{"formula": "threefold-coordinated Si atom bonded to two Si and one O, close to the HfSiO4/Si(001) interface", "case": "0.7 Å into the Si from interface 1, the upper (001) face of Si against HfSiO4, total charge +1, reaction: Si-H → bare Si + H in a nearby bond", "xc": "hybrid DFT (HSE06)", "remark": "one path at one site in one model; this method missed its lab check", "ΔE_TS vs. neutral passivated site and a hole at the Si valence band maximum [eV]": 2.41, "energy of the final state relative to the neutral passivated site alone and a hole at the valence-band edge of Si [eV]": 1.62}